bare NiSi(010), in the setting Pnma, whose b is the shortest axis, C atom (bonded to 2 C and N; one of 2 alike) of intact adsorbed benzotriazole, coverage 0.89 per nm² / r²SCAN on r²SCAN+rVV10 geometries (remark: the thin slab distorts; the surface is metastable, as it has a lower form) / Bader charge of C (ground state): 0.34 e / Bader charge of C (with the core hole, counting its charge): -0.87 e / adsorbate's gain of Bader electrons with the core hole (which overstates the charge transfer): 0.61
first intermediate in the aqueous cleavage of the Si-O bond of Si(OH)3-OZr(OH)3 (a cluster model of a silicate of Zr) by HF with H3O⁺, 3 further explicit waters, etchant at 1 mol/L, its parts already together, associative path; at this point: adduct / B3LYP-D4/C-PCM / Si-O distance (bond to the leaving group): 1.736 Å / Si-F distance (new bond): 1.725 Å / angle between the new bond and the bond to the leaving group: 178 degrees
Ar + Ru system (two neutral atoms in free space), pair energy minus the sum of the isolated-atom energies, lowest state found / scalar-relativistic LDA (remark: not checked against measurements) / interaction energy (0.6 Å apart): 815.2 eV / interaction energy (0.7 Å apart): 493.6 eV / interaction energy (0.8 Å apart): 297.3 eV / interaction energy (0.9 Å apart): 178.8 eV / interaction energy (1 Å apart): 110.8 eV / interaction energy (1.1 Å apart): 70.06 eV
initially unpassivated copper (111) surface with fluorine adsorbed to an areal density of 27.3 atoms/nm², cell area 0.66 nm² / rev-vdW-DF2//r²SCAN+rVV10 (remark: a rebuilt layer, which a real surface needn't reach; its electronic state is in doubt; r2SCAN+rVV10 missed its lab check on level shifts) / work function: 6.25 eV / change in work function from the unmodified surface: 1.19 eV
β-Si3N4(0001) (NH2: 6.0 nm⁻², NH: 6.0 nm⁻²), band of the Si-C stretch of CH3 bonded to Si (mixed with the skeletal bend at Si bonded to C and three N; rock of CH3 bonded to Si; the lower in wavenumber of 2 such; one mode per cell) at the reacting site after the step N-H* + SiMe2(NMe2)2 → N-SiMe(NMe2)2* + CH4, simulation cell of 1.5 nm² / rev-vdW-DF2 (remark: not checked against measurements; the product may have lower forms) / infrared intensity (per cell, field normal to the surface): 3.2 km/mol
H_i defect in amorphous In-Ga oxide, cation ratio In:Ga = 1:1, structure 3, 180 atoms per cell, EF = EC, μ = ½E(H2) / hybrid DFT (HSE06) (remark: a learned potential made the glass; the activation energy is too high, to judge by measurements) / lowest formation energy plus long-range migration barrier (charge +1): 0.40 eV
(110) surface of germanium with every outermost atom terminated by a single hydrogen atom, etch step (*Ge)(*GeH)2GeH + HF(g) → (*Ge)(*GeH)GeHF + *GeH2 (HF breaking the Ge-Ge chain bond), in-plane cell area of 1.36 nm² / RPBE//r²SCAN+rVV10 (remark: r2SCAN+rVV10 missed its lab check on barriers) / activation barrier (from the adsorbed state): 2.04 eV / transition-state energy (relative to the separated reactants): 2.03 eV / reverse barrier: 1.02 eV
LaF3 (0001), reaction La* + en(g) → La(en)* (en = ethylenediamine) at a top La atom (originally bonded to 9 F), cell area 1.33 nm² / HSE06-D3(BJ)//r²SCAN+rVV10 (remark: not checked against measurements) / reaction energy of the ligand's uptake: -1.63 eV